Simulation summary

- monoclinic CsLa(SO4)2 (space group #14): r2SCAN shifted to the HSE06 gap index of refraction for 589 nm light polarized perpendicular to the bc-plane 1.60, nc(589 nm) 1.62, refractive index along the b axis at 589 nm 1.63
- monoclinic Tl2CuAsO4 (space group #14): r2SCAN shifted to the HSE06 gap refractive index at 589 nm for light polarized along a 2.26, refractive index n for 589 nm light polarised normal to (001) 2.28, refractive index along the b axis at 589 nm 2.33
- triclinic C8H20Cu4N2O18P4 (space group #2): r2SCAN+rVV10 shifted to the HSE06 gap n (λ = 589 nm, E at 43° to c) 1.62, refractive index at 589 nm in a direction 17° from the a axis 1.70, principal refractive index at 589 nm (43° from b) 1.73
- monoclinic LiBrO3 (space group #4): r2SCAN+rVV10 shifted to the HSE06 gap refractive index at 589 nm nearly normal to the ab plane 1.56, refractive index along the b axis at 589 nm 1.77, refractive index at 589 nm in a direction 9° from the a axis 1.81
- monoclinic La2TeO6 (space group #14): r2SCAN shifted to the HSE06 gap nc(589 nm) 1.90, index of refraction for 589 nm light polarized perpendicular to the bc-plane 1.93, refractive index along the b axis at 589 nm 1.94
- BaCaHgSb2 (space group Cmc21): r2SCAN+rVV10 shifted to the HSE06 gap refractive index at 589 nm for light polarized along a 4.64, refractive index along the b axis at 589 nm 4.60, nc(589 nm) 4.70
- rhombohedral Ag3BiSe3 (space group #148): r2SCAN shifted to the HSE06 gap + spin-orbit coupling no(589 nm) 3.36, nc(589 nm) 4.07
- trigonal Cs2TmLuO4 (space group #164): r2SCAN shifted to the HSE06 gap no(589 nm) 1.98, nc(589 nm) 1.94